DFT results

We ran r2SCAN meta-GGA on MgSbTe₂Br [C2/m] (lattice fixed to that of MgSbSe₂Br) and found that its lowest zone-center optical phonon frequency (negative if imaginary) is 41.55 1/cm.
We ran PET-OMat-S (machine-learned potential) on AgCu7 [Fm-3m] and found that its lowest zone-center optical phonon frequency (negative if imaginary) is 85.79 1/cm.
When ordered In₀.₅Al₀.₅S [I4/mcm] is calculated with AM05, the lowest zone-center optical phonon frequency (negative if imaginary) is 53.38 1/cm.
When ordered Mg₀.₅Cd₀.₅GeAs₂ [I4̄] ([100] axis strained by +2%, remaining dimensions unchanged) is calculated with r2SCAN meta-GGA, the lowest zone-center optical phonon frequency (negative if imaginary) is 60.55 1/cm.
We ran r2SCAN meta-GGA on MgGeAsP [I212121] and found that its lowest zone-center optical phonon frequency (negative if imaginary) is 94.45 1/cm, its average high-frequency dielectric constant is 9.143 and its orientationally averaged refractive index in the long-wavelength limit is 3.024.
When FeMnO₃ [R3] is calculated with SevenNet-0 (machine-learned potential), the lowest zone-center optical phonon frequency (negative if imaginary) is 113.9 1/cm.
When LuMgNS [P4/mmm] is calculated with PET-OMat-S+D3(BJ) (machine-learned potential), the lowest zone-center optical phonon frequency (negative if imaginary) is -232.3 1/cm.
When ordered Zr₀.₅Ti₀.₅Br₄ [P2] is calculated with rVV10, the lowest zone-center optical phonon frequency (negative if imaginary) is 32.77 1/cm.
We ran MACE-MPA-0+D3(BJ) (machine-learned potential) on ZnVCaF₆ [P312] (lattice fixed to that of SrVZnF₆) and found that its lowest zone-center optical phonon frequency (negative if imaginary) is 124.5 1/cm.
When Au₃Nb₂ [Immm] is calculated with DFT (PBEsol), the lowest zone-center optical phonon frequency (negative if imaginary) is 63.96 1/cm.
When CdAg₂GeSe₂Te₂ [C2] is calculated with DFT (PBEsol), the lowest zone-center optical phonon frequency (negative if imaginary) is 27.55 1/cm.
We ran PET-OMAD-S (machine-learned potential) on Al₆TaTi [C2/m] and found that its lowest zone-center optical phonon frequency (negative if imaginary) is 145.2 1/cm.